Calculated properties

## InBN2 (space group P3m1)
PBEsol results
remark: doubtful: the cell is unstable against strain in DFT
single-crystal elastic constant C11: 30.35 GPa
single-crystal elastic constant C12: 330.5 GPa
single-crystal elastic constant C13: 110.0 GPa
single-crystal elastic constant C33: 562.9 GPa
single-crystal elastic constant C44: 48.71 GPa

## MgIn7 (space group Fm-3m, cubic)
SevenNet-l3i5 (machine-learned potential) results
single-crystal elastic constant C11: 29.50 GPa
single-crystal elastic constant C12: 29.51 GPa
single-crystal elastic constant C44: -1.14 GPa

## NaLi2WO4 (space group I-42m, tetragonal)
PET-OMat-S (machine-learned potential) results
single-crystal elastic constant C11: 129.1 GPa
single-crystal elastic constant C12: 28.00 GPa
single-crystal elastic constant C13: 36.22 GPa
single-crystal elastic constant C33: 41.99 GPa
single-crystal elastic constant C44: 29.19 GPa

## Sr2Pt3LiSn4 (space group P-4m2, tetragonal)
PET-OMat-S (machine-learned potential) results
single-crystal elastic constant C11: 100.7 GPa
single-crystal elastic constant C12: 42.71 GPa
single-crystal elastic constant C13: 66.47 GPa
single-crystal elastic constant C33: 91.58 GPa
single-crystal elastic constant C44: -16.35 GPa

## La2Y3ScO9 (space group P3m1, trigonal)
SevenNet-0+D3(BJ) (machine-learned potential) results
single-crystal elastic constant C11: 151.2 GPa
single-crystal elastic constant C12: 194.8 GPa
single-crystal elastic constant C13: 95.11 GPa
single-crystal elastic constant C33: 147.5 GPa
single-crystal elastic constant C44: 51.54 GPa

## MgCl2 (space group Fm-3m)
GAM results
remark: doubtful: the cell is unstable against strain in DFT
single-crystal elastic constant C11: 132.4 GPa
single-crystal elastic constant C12: 4.47 GPa
single-crystal elastic constant C44: -19.06 GPa

## IrCu6 (space group R-3m, rhombohedral)
MACE-MPA-0 (machine-learned potential) results
single-crystal elastic constant C11: 244.0 GPa
single-crystal elastic constant C12: 118.5 GPa
single-crystal elastic constant C13: 87.02 GPa
single-crystal elastic constant C33: 282.4 GPa
single-crystal elastic constant C44: 27.90 GPa

## zirconium tritelluride (ZrTe3) (space group P4/mmm, tetragonal)
PBEsol results
single-crystal elastic constant C11: 90.76 GPa
single-crystal elastic constant C12: 91.71 GPa
single-crystal elastic constant C13: 36.18 GPa
single-crystal elastic constant C33: 121.2 GPa
single-crystal elastic constant C44: -2.16 GPa